compound & symmetry & system & functional & remark & result \\
\hline
single Hf adatom at a close-packed step of V(110) & - & - & RPBE & the same calculation in r2SCAN+rVV10 missed its lab check on metal adatoms; the program warned about an electronic state & adsorption energy at the step's foot, from the free atom (negative if bound) -6.050 eV \\
reaction in which HCl cleaves the W–N bond of WO$_{2}$(OH)-NHWO$_{2}$OH, a model fragment of an oxidised tungsten nitride surface, in an aqueous medium & - & microsolvated by 3 additional H2O, c(preassociated etchant) = 1 mol/L, entering ligand first adds to the metal center & ωB97M-V/SMD//B3LYP-D4 & this method missed its lab check; the metal has fewer neighbors than in many solids, so may react far more easily than its film; the metal may hold too few waters; ωB97M-V's barriers on metals are below measured ones; forms with a further bridge, which can be much lower, were left out & Gibbs energy barrier at 25 °C (largest rise from the reactants or any minimum reached first) 29.4 kJ/mol; log10 of the Eyring rate per bond in s⁻¹ (25 °C, 1 mol/L of preassociated etchant) 7.6 \\
slab model of the tetragonal Hf$_{0.5}$Zr$_{0.5}$O$_{2}$ (112) surface (P42/nmc, free-standing, 8 cation layers) & - & hkl for a 3.6 × 3.6 × 5.2 Å cell, Hf/Zr planes alternating, 2 × (O → 2 F) per face per 37 Å² & r²SCAN on r²SCAN+rVV10 geometries & not checked against measurements; it may have no barrier to the lower form; only metastable & surface energy (mean of both faces, relative to the crystal and free HF and H2O at 0 K) -0.69 J/m²; energy relative to the bulk monoclinic (P21/c) phase and free HF and H2O at 0 K -82.6 meV per cation; magnitude of the difference between its faces' vacuum levels 0.01 eV \\
Ti5Si3 & P63/mcm & Mn5Si3-type structure, in tension along [0001], other stresses relaxed & r2SCAN & run without spin, though a magnetic state lies lower at the highest stress & distance between the Ti-Ti neighbours that the load stretches most (at 0% tensile strain) 2.555 Å; distance between the Ti-Ti neighbours that the load stretches most (at 1% tensile strain) 2.581 Å; distance between the Ti-Ti neighbours that the load stretches most (at 2.5% tensile strain) 2.619 Å; distance between the Ti-Ti neighbours that the load stretches most (at 5% tensile strain) 2.683 Å; distance between the Ti-Ti neighbours that the load stretches most (at 7.5% tensile strain) 2.747 Å \\